Simulation summary

HfSiO4 (I41/amd), F on O's site next to a vacancy of O, charge +3, atom: Hf with 7 O at 2.08 to 2.28 Å and 1 F at 2.20 Å, 2.2 Å from the defect; PBEsol ΔSCF on r2SCAN geometries (remark: such values missed their lab check, which had only other elements; the frozen core may make Hf's shifts 10 to 20% too large); core-level Hf 4f binding-energy shift (relative to the perfect crystal): 0.89 eV
La-doped HfO$_2$/SiO$_2$ dielectric stack on the (001) surface of silicon, Hf atom (bonded to 6 O at 2.04 to 2.23 Å; 4.7 Å into the amorphous HfO2 from the SiO2/HfO2 interface nearest the channel's lower face) in a stack; PBEsol ΔSCF on HSE06 geometries (remark: atoms' shifts narrowly missed their lab check; one small model of the interface; a final state kept from drawing electrons into an empty level; the frozen core made Hf's shifts 21% too large in test molecules); core-level Hf 4f binding-energy shift (relative to the mean line inside the amorphous HfO2): 0.27 eV; initial-state part of the Hf 4f shift (relative to the mean line inside the amorphous HfO2): 0.28 eV; final-state (screening) part of the Hf 4f shift (relative to the mean line inside the amorphous HfO2): -0.01 eV